First-principles data

Q: What does ωB97X-D3(BJ) give for the transition state of the gas-phase abstraction Rh(cod)Cp + H → Rh(cyclo[CH2CH2CHCHCH2CHCHCH])Cp + H2 (doublet path; cod: 1,5-cyclooctadiene)?
A: The length of the C-H bond being cleaved is 1.28 Å, the Mayer bond order of the scissile carbon–hydrogen bond is 0.56, the hydrogen–hydrogen separation in the developing bond is 1.02 Å and the Mayer BO (H-H, forming) is 0.41.

Task: estimate the ωB97X-D3(BJ) result for the gas-phase abstraction Ta((CH3)3CN)(N(CH3)2)3 + H → Ta(CH3C(CH2)(CH3)N)(N(CH3)2)3 + H2.
Answer: r(C–H) of the reacting bond in the first reactant 1.10 Å, first-reactant Mayer bond order for the C–H bond that undergoes reaction 0.96, Hirshfeld partial charge on the Ta atom of the first reactant 0.67 e and Hirshfeld charge of the reaction-site C atom in the first reactant -0.12 e

Task: estimate the ωB97X-D3(BJ) result for the reactant complex of the gas-phase reaction Hf(CH3)2Cp2 + Si(O)(OSiH3)3 → Hf(CH2)(CH3)Cp2 + Si(OH)(OSiH3)3 (doublet; second reactant: a molecular model of a non-bridging oxygen, which is an Si-O radical; surface modeled: silica).
Answer: length of the C–H bond that is cleaved in the reaction 1.10 Å, MBO of the C–H bond that breaks in the reaction 0.81, O–H distance (bond formed in the reaction) 2.22 Å and Mayer bond order of the O–H bond formed in the reaction 0.00

Q: What does ωB97X-D3(BJ) give for gaseous CHCl2Br (name: bromodichloromethane)?
A: The r(C-H) is 1.083 Å, the distance from central C to ligand Cl is 1.755 Å, the r(C-Br) is 1.923 Å, the Br-C-Cl bond angle is 111 deg, the Br-C-H bond angle is 107 deg and the Cl–C–Cl valence angle is 111 deg.

Q: What does PBE0-D3(BJ) give for gaseous CHCl3?
A: The central-atom-to-ligand C-H distance is 1.084 Å, the central-atom-to-ligand C-Cl distance is 1.759 Å, the IAO partial charge of the central C atom is -0.15 e and the q$_{Bader}$(C), central atom is 0.40 e.

Task: estimate the ωB97X-D3(BJ) result for gaseous CHFClI (name: chlorofluoroiodomethane).
Answer: r(C-H) 1.086 Å, r(C-F) 1.353 Å, r(C-Cl) 1.754 Å, r(C-I) 2.126 Å, Cl-C-F bond angle 110 deg and Cl-C-H bond angle 109 deg

Q: What does ωB97X-D3(BJ) give for the transition state of the gas-phase abstraction Pt(CH3)3Cp + H → Pt(CH2)(CH3)2Cp + H2 (doublet path)?
A: The length of the C-H bond being cleaved is 1.36 Å, the Mayer bond order of the scissile carbon–hydrogen bond is 0.48, the hydrogen–hydrogen separation in the developing bond is 0.95 Å and the Mayer BO (H-H, forming) is 0.47.

Q: What does ωB97X-D3(BJ) give for the transition state of the gas-phase abstraction Ru(EtCp)(dmpd) + CH3 → Ru(cyclo[C(CHCH3)CHCHCHCH])(dmpd) + CH4 (doublet path; dmpd: 2,4-dimethylpentadienyl)?
A: The length of the C-H bond being cleaved is 1.29 Å, the Mayer bond order of the scissile carbon–hydrogen bond is 0.53, the length of the forming C–H bond is 1.40 Å and the Mayer bond index for the forming C-H bond is 0.51.